| Formula | Symmetry | Case | Theory | Remark | Isotropic ⁸⁹Y hyperfine coupling a [MHz] | Axial ⁸⁹Y hyperfine coupling b (A∥ = a + 2b) [MHz] |
|---|---|---|---|---|---|---|
| cubic Y2O3 | Ia-3 | Al on Y's site next to interstitial H, charge +2, spin 1/2, on the Y site with 6 O at a mean 2.28 Å, about C1 symmetry, nucleus: Y with 6 O at 2.23 to 2.37 Å, 2.25 Å from the atom with the most spin | PBEsol on HSE06 geometries | the isotropic part lacks core polarization | 7.26 | 0.13 |
| HfZrO4 | Pc | W on Hf's site next to Y on Hf's site, polar orthorhombic phase, Hf and Zr in alternate (001) planes, charge 0, spin 1/2, about C1 symmetry, nucleus: Y with 7 O at 2.15 to 2.36 Å, part of the defect, 3.8 Å from the atom with the most spin | r2SCAN on HSE06 geometries | hardly checked against measurements for such a metal; the isotropic part lacks core polarization | -0.03 | -0.08 |